First-principles data

Ta4GaAlC2 (space group Amm2); GGA-PBEsol; mean density of states in a window of roughly ±0.4 eV centred on EF 0.338 states/eV per atom
In3AlAsSb3 (space group P3m1), S substituting for As, 1 in 4; GGA-PBEsol; mean density of states in a window of roughly ±0.4 eV centred on EF 0.111 states/eV per atom